Computed values

the reaction N2* → 2 N* on Mo(110) precovered with 16.9 Si per nm², 1.12 nm² cell; RPBE//rev-vdW-DF2 (remark: the barrier may be too high, as the path starts above the reactants' lowest state; a lower path, on which other bonds change too, may exist; it binds differently on the clean surface); energy of the transition state less that on the clean surface, both relative to the gas: 2.28 eV
reaction Ru(cymene)(chd)* → Ru(cyclo[CH2CHCHCHCHCH])(cymene)* + H* on Ru(0001) precovered with 5.7 NH per nm², 1.59 nm² cell, chd: 1,3-cyclohexadiene, cymene: p-cymene; r2SCAN+rVV10//rev-vdW-DF2 (remark: the same calculation in rev-vdW-DF2 missed its lab check on clean surfaces' barriers; it binds differently on the clean surface); energy of the transition state less that on the clean surface, both relative to the gas: 0.90 eV